DFT results

[PBEsol ΔSCF on r2SCAN+rVV10 geometries] bare Rh(111), Cl atom (bonded to 3 Rh of the surface) of the adsorbed product of the step SiCl4 → SiCl3* + Cl*, coverage 1.01 per nm² (remark: its lab check passed, but had no case like this; the product may have lower forms): BE(Cl 2p3/2) relative to the Fermi edge with single-line experimental calibration = 198.69 eV